Calculated properties

[r²SCAN] Ni substitution for Cu at the (101)[010] symmetric tilt GB in CuAl2 (θ phase), Cu-site substitution, d = 2.0 Å from the GB plane, GB area per solute 0.92 nm² (remark: not checked against measurements; a lower structure of the clean boundary exists): segregation energy from substitutional solution in the CuAl2 bulk (negative when the solute is bound) = -0.10 eV
[r2SCAN-D4//ωB97X-D3(BJ)] ionizing collision of an electron with a free V(O)H3 molecule producing VH3 + O⁺ + 2e (remark: not checked against measurements): minimum energy thermochemically required for the reaction at 0 K = 20.28 eV
[a mean-field microkinetic model on rev-vdW-DF2 (worse than guessing on published processes)] Co(CO)3(NO)/SiH4 thermal ALD of CoSi2 (Co(CO)3(NO) dosed first) on Si-terminated CoSi2(111), doses: 10 Pa for 2 s then 100 Pa for 10 s, with 5 s purges (remark: this model missed its lab check; the model has no sink for the precursor's carbon, so any that stays limits growth; saturation is unsure, as dense layers rebuild the surface; no growth of CoSi2, with solid Si3N4 favoured; that may be false, as this functional puts deposition too far uphill): net Co deposition per ALD cycle at 200 °C = 0.00 atoms/nm², net Si deposition per ALD cycle at 200 °C = 0.00 atoms/nm²
[HSE] monoclinic HfO2, Te dopant on an O site, 3-coordinate O site, mean O–Hf bond length 2.08 Å, spin-only moments 0 μB (charge 0) and 1 μB (charge -1) (remark: the host also self-traps holes; such energies were too low in their lab check): vertical emission energy for radiative capture of a hole by the defect in charge state -1 = 4.47 eV
[scalar-relativistic r2SCAN] an isolated pair of neutral Te and Os atoms, lowest electronic state found, spin-unrestricted: net number of unpaired electrons at 0.4 Å = 0.00, net number of unpaired electrons at 0.45 Å = 0.00, net number of unpaired electrons at 0.5 Å = 2, net number of unpaired electrons at 0.7 Å = 2, net number of unpaired electrons at 0.8 Å = 2, net number of unpaired electrons at 0.9 Å = 2
[optB88-vdW//r2SCAN+rVV10] amorphous SiO2 with 4.1 OH per nm², carrying the product of O-H* + Mo(PhEt)2 → O-Mo(PhEt)(PhEt·H)*, H2 adsorbed, cell footprint 1.45 nm² (remark: not checked against measurements; one patch of a glass that a learned potential made; the precursor's own reaction is doubtful; the slab has a lower form): energy change on adsorption of the intact molecule (negative if bound) = -0.10 eV
[r2SCAN ΔSCF on r2SCAN+rVV10 geometries] Si(100)-p(2×2) (clean, buckled dimers), surface Si atom (bonded to H and 3 Si; 0.5 Å below the adsorbate-free surface's top heavy atom) beside reacted B2H6 (rearranged), θ = 0.85 nm⁻² (remark: its lab check passed, but had no case like this; other products may be lower): binding energy E_b of the silicon 2p3/2 level with respect to the vacuum level of the surface without adsorbates (calibrated to one measured line) = 104.87 eV, Si 2p3/2 CLS relative to the substrate component = 0.63 eV, Si 2p3/2 XPS shift due to initial-state effects, measured from the substrate's own peak = 0.48 eV, relaxation contribution to the Si 2p3/2 chemical shift with respect to the substrate peak = 0.15 eV
[r2SCAN+rVV10] bare Ru(0001) surface, band of the in-plane vibration of H bonded to three Ru (2 modes per cell) at the reacting site before the step Cl* + H* → HCl (earlier: HCl dissociates at a bond to H), cell covering 1.0 square nanometres (remark: not checked against measurements): infrared band strength per cell for out-of-plane polarisation = 0.0 km/mol
[CCSD(T)//ωB97X-D3(BJ)] gas-phase addition reaction of MoOF4 with HI giving Mo(OH)F4I (remark: not checked against measurements): enthalpy change from reactants to products at 298 K = 85.1 kJ mol⁻¹
[r2SCAN+rVV10] hexafluorobutadiene adsorbed on bare monoclinic ZrO2(-111), coverage 0.75 per nm², intact (remark: at best metastable, as a reacted form is lower in r2SCAN+rVV10): adsorption-induced deformation energy of the surface = 2.11 eV, energy cost of distorting the adsorbate from its free geometry to its adsorbed geometry = 3.74 eV, interaction energy of the strained adsorbate and surface in the distortion/interaction analysis = -7.78 eV, nonlocal dispersion contribution to the adsorption energy = -0.54 eV
[HSE] W_Mo with an adjacent Te vacancy in freestanding single-layer 2H-MoTe2 (remark: such sites, shapes and spins missed their lab check): minimum W–Te distance for defect charge -1 = 2.68 Å, net Bader charge of W in the -1 charge state = 0.59 e
[r²SCAN] a-In-Ga-O (cation ratio In:Ga = 1:2), In atom (bonded to 5 O; to 6 O without the defect; 2.33 Å from the defect) at an O vacancy holding one H (charge +1; as H on metal; the missing O was bonded to 1 In and 2 Ga; nearest metals Ga at 1.9 Å, Ga at 2.0 Å, In at 2.3 Å, In at 3.3 Å and Ga at 3.5 Å) (remark: such values missed their lab check, which had only other elements; a learned potential made the glass): ¹¹⁵In quadrupolar coupling constant C_Q = 349 MHz, quadrupolar asymmetry = 0.38
[r2SCAN ΔSCF on r2SCAN+rVV10 geometries] pristine Mo(110), C atom (bonded to H and 2 C, and to Mo of the surface) of intact adsorbed (benzene)(1,3-cyclohexadiene)ruthenium, θ = 0.89 nm⁻² (remark: its lab check passed, but had no case like this; partly dissociated, with a bond stretched by over 18%): C 1s BE (vs. E_F, one-point calibration to experiment) = 283.62 eV
[PBEsol ΔSCF on r2SCAN+rVV10 geometries] OH-terminated anatase TiO2(001) (4.7 terminal OH nm⁻²), N atom (in C11H24HfN3; bonded to 2 C and Hf; N-C 1.44 to 1.45 Å, N-Hf 2.01 Å) of reacted HfCp(NMe2)3 (turned into C11H24HfN3 (with H from the slab, on O)), θ = 0.78 nm⁻² (remark: not checked against measurements; the real surface's full reconstruction is left out; other products may be lower): nitrogen 1s binding energy relative to that of N bonded to 2 C and one Hf in cyclopentadienyl tris(dimethylamino)hafnium vapour = -0.27 eV
[ωB97X-D3(BJ)] gaseous MgH(NMe2), name: (dimethylamido)hydridomagnesium: centre-to-ligand Mg–H distance = 1.696 Å, Mg-N internuclear distance = 1.897 Å, H–Mg–N valence angle = 180 degrees
[r²SCAN] zinc- and zirconium-codoped wurtzite AlN, with 8.33% and 8.33% of cation sites occupied, respectively, zero stress, one Al40Zn4Zr4N48 special quasirandom structure (SQS), single-domain (remark: not checked against measurements): piezoelectric tensor element e33 = 1.69 C m⁻², piezoelectric tensor element e31 = -0.64 C m⁻², piezoelectric tensor element e15 = -0.32 C m⁻², effective thin-film piezoelectric coefficient e31,f = -1.23 C m⁻²
[r2SCAN + transition-state theory] vacant O site in amorphous In–Ga–Zn oxide (In:Ga:Zn = 3:2:1), simulation cell of 174 atoms, sample ID 5 (remark: a learned potential made the glass; not checked against measurements): log10 of the defect diffusion coefficient in cm²/s at 100 °C, with the Fermi level at the CBM and trapping at charge 0 = -18.0, log10 of the defect diffusion coefficient in cm²/s at 200 °C, with the Fermi level at the CBM and trapping at charge 0 = -14.6, log10 of the defect diffusion coefficient in cm²/s at 300 °C, with the Fermi level at the CBM and trapping at charge 0 = -12.4, log10 of the defect diffusion coefficient in cm²/s at 400 °C, with the Fermi level at the CBM and trapping at charge 0 = -10.9
[rev-vdW-DF2] Ti(CH3CH(CH3)O)4(NH3) adsorbed on N/Ti-terminated TiN(100): d(Ti_ads–N_surf), shortest = 1.99 Å, shortest Ti-Ti bond length at the adsorbate/surface interface = 2.92 Å, d(O_ads–Ti_surf), shortest = 2.09 Å, longest C–C bond in the adsorbed species = 1.53 Å, longest Ti-O bond length in the adsorbate = 2.05 Å, longest C-O bond length in the adsorbate = 1.43 Å
[r2SCAN-D4//ωB97X-D3(BJ)] gas-phase fragmentation of Li(OH) into atomic lithium and OH (remark: not checked against measurements): bond strength (BDE, 0 K) = 4.17 eV
[DLPNO-CCSD(T)/CBS//B3LYP-D4 plus ωB97M-V/SMD solvation] aqueous cleavage of the Si-O bond of Si(OH)3-OH by HO2⁻ (keeping its O-O bond), explicit solvation by 3 further H2O, 1 mol dm⁻³ etchant, by an associative mechanism (remark: this method missed its lab check): ΔG‡ at 25 °C (maximum rise in G from the reactants or any prior minimum) = 59.6 kJ mol⁻¹, log10(k_Eyring/s⁻¹) per bond at 25 °C with 1 mol/L etchant = 2.3
[r2SCAN-D4//ωB97X-D3(BJ)] gas-phase reaction Si(CH3)3(N(CH3)2) + Si(NH2)(OSiH3)3 → Si(CH3)3(NH2) + Si(OSiH3)3(N(CH3)2), second reactant: a molecular model of an amino group on oxide; surface modeled: silicon oxynitride (remark: not checked against measurements): enthalpy change from reactants to products at 298 K = -3.5 kJ mol⁻¹
[PBEsol on r2SCAN+rVV10 geometries] Y_Hf + V_O complex at the (100)-plane 180° domain wall in Pca2₁ orthorhombic Hf0.5Zr0.5O2, tetragonal mode changes sign, polar-layer registry maintained, [001] cation ordering in alternating layers, defect charge +1, coordinates (0, 0, 0) and (0.25, -0.25, -0.25) referred to the paraelectric parent cell, 3-fold coordinated oxygen position, one complex in 51 Å² of wall (remark: not checked against measurements; the defect changes its form as the wall passes; a layer can be half reversed, so the wall's places are only nominal; a lower state, in which the wall leaves or distant rows reverse, isn't counted; the wall slides freely from some places; the wall is held partway through a step, so it depends on the defects' spacing; uncorrected for its images' field, which can attract the wall): binding energy of the defect to the domain wall, positive for attraction = 0.881 eV
[ωB97M-V//ωB97X-D3(BJ)] dissociation of SiF4(NH3) into SiF3(NH3) and F in the gas phase (remark: not checked against measurements): bond strength (BDE, 0 K) = 6.88 eV
[GGA-PBEsol] N-doped Pca2₁ Hf0.5Zr0.5O2 with N substituting on 3.12% of the anion sublattice and compensating O vacancies on 1.56% of O sites, (001) layer strained biaxially by 0%, random alloy modelled by a single Hf16Zr16O61N2 SQS, no domain walls, long axis as 1 and polarization direction as 3, fluorite taken as the nonpolar reference (remark: not checked against measurements): piezoelectric tensor element e33 = -1.10 C m⁻², piezoelectric tensor element e31 = -1.26 C m⁻², piezoelectric tensor element e32 = -1.38 C m⁻², piezoelectric tensor element e15 = -0.18 C m⁻², piezoelectric tensor element e24 = 0.69 C m⁻²
[DFT-LDA] polar orthorhombic (Pca21) ZrO2 with Gd on 6.25% of the cation sites and compensating vacancies on 1.56% of the O sites, (001) film at -1% biaxial strain, one quasi-random Zr30Gd2O63 cell, uniform polarization reversal with oxygen crossing the cation planes, through Pbcm (remark: not checked against measurements): barrier height for polarization switching = 145.0 meV per formula unit, ΔE between final and initial polarization states, E_final − E_initial, with dopants kept on their original sites = 15.9 meV per formula unit, P_s = ΔP/2 along the c axis = 70.7 μC/cm²
[ωB97X-D3(BJ)] gaseous Ir(PF3)4⁻, singlet, anion of: tetrakis(trifluorophosphine)iridium: net atomic charge of iridium in the Hirshfeld scheme = -0.35 e, Hirshfeld charge on each trifluorophosphine ligand = -0.16 e
[PBEsol + Boltzmann transport with electron-phonon scattering] Au (Fm-3m): electron-phonon resistivity ρ_e-ph at T = 295 K = 2.35 μΩ-cm, electron mean free path λ at 295 K, from the ρλ product and the phonon-limited resistivity = 35.6 nm
[HSE06 on r2SCAN+rVV10 geometries] multilayer MoS2 with 4 layers in an AbA–CaC–BcB–CbC arrangement, anion positions in capital letters, lowest atomic plane first (remark: not checked against measurements): difference in mean electrostatic potential at the atomic sites (layer 2 minus layer 1, counted from the bottom) = 57.2 mV, difference in mean electrostatic potential at the atomic sites (layer 3 minus layer 2, counted from the bottom) = 50.6 mV, difference in mean electrostatic potential at the atomic sites (layer 4 minus layer 3, counted from the bottom) = -6.7 mV
[B2GP-PLYP-D3(BJ)//ωB97X-D3(BJ)] gas-phase ion-pair formation e⁻ + MoCl5(SMe) → MoCl4(SMe)⁺ (rearranged) + Cl⁻ + e⁻ (remark: not checked against measurements): minimum energy thermochemically required for the reaction at 0 K = 6.44 eV
[RPBE on r2SCAN+rVV10 geometries] one Bi atom on free-standing graphene with a divacancy (remark: not checked against measurements; leaving the opening costs more): permeation barrier across the sheet, referenced to the landing site = 2.71 eV
[B2GP-PLYP-D3(BJ)//ωB97X-D3(BJ)] gaseous SiS, name: silicon monosulfide (remark: not checked against measurements): electron affinity at the fixed neutral geometry = 0.31 eV, AEA = 0.48 eV, VDE (anion) = 0.54 eV
[HSE06 on r2SCAN geometries] InGaZnO4 in the amorphous state, Ga atom (bonded to 4 O; 2.77 Å from the defect) at an O vacancy (charge +2; the missing O was bonded to 1 In and 2 Ga; nearest metals In at 2.1 Å, Ga at 2.6 Å, Ga at 2.7 Å, Ga at 2.8 Å and Zn at 3.0 Å) (remark: such values missed their lab check; a learned potential made the glass; includes a lasting rearrangement of the glass): ⁷¹Ga quadrupolar coupling constant C_Q = 27.8 MHz